DFT results

gas-phase reaction WCl5(NCMe) → WCl5 + MeCN, NCMe: acetonitrile by ωB97M-V//PBE0-D3(BJ) (remark: this method missed its lab check; spin-orbit coupling is treated only roughly) → Gibbs energy of reaction at 298 K and 1 bar 30 kJ/mol, Gibbs energy of reaction at 500 K and 1 bar 0.0 kJ/mol, Gibbs energy of reaction at 700 K and 1 bar -30 kJ/mol
gas-phase reaction [Zn(SiH3)2]2 → 2 Zn(SiH3)2 by ωB97M-V//PBE0-D3(BJ) (remark: not checked against measurements) → Gibbs energy of reaction at 298 K and 1 bar -12 kJ/mol